DFT results

Ag2BeGeTe4 (I-42m) by r2SCAN => formation energy -0.14 eV/atom
spinel MgGa2O4 (Fd-3m) by r2SCAN => formation energy -2.37 eV/atom
WTe3O9 (P31c) by r2SCAN+rVV10 => formation energy -1.49 eV/atom
La2AgSn3 (P3m1) by r2SCAN => formation energy -0.65 eV/atom
Cu3GeTa2NbO11 (C2/c) by r2SCAN+U => formation energy -2.27 eV/atom
Co2Sr2Ba3N4 (P2_1/c) by r2SCAN => formation energy -0.62 eV/atom
Zn2YPr2Ca (P2_1/m) by r2SCAN => formation energy -0.21 eV/atom
Mo2Er2O7 (I4_1/a) by r2SCAN+U => formation energy -2.99 eV/atom
GaAl(H2S)BrCl5·H2O (P1) by r2SCAN+rVV10 => formation energy -1.19 eV/atom
Ga2HgGeAs4 (I-42m) by r2SCAN+rVV10 => formation energy -0.20 eV/atom
BaSrSiO3CN2 (R3c) by PBE0 => formation energy -2.12 eV/atom
Nb5C4N (C2/m) by r2SCAN => formation energy -0.75 eV/atom
BaCa3Se4 (R-3m) by r2SCAN+rVV10 => formation energy -2.32 eV/atom
Bi2Sn2Pt2Ir3Hf4ScTe (Cm) by r2SCAN => formation energy -0.92 eV/atom
SnGa2LiSb (R3m) by r2SCAN+rVV10 => formation energy -0.22 eV/atom
Co2CaO4 (Pmmn) by r2SCAN+U => formation energy -1.88 eV/atom